Computed values

formula & system & functional & remark & isotropic 115In hyperfine splitting constant of the atom bearing the most spin density, in the 0 charge state [MHz] \\
\hline
As vacancy near the heterointerface of In$_{0.5}$Ga$_{0.5}$As grown pseudomorphically on InP(001) & at a depth of 0.8 Å in the In$_{0.5}$Ga$_{0.5}$As from interface 1, with 1 Ga + 3 In as nearest neighbors & hybrid DFT (HSE06) & one site in one model; this method missed its lab check & 3745.0 \\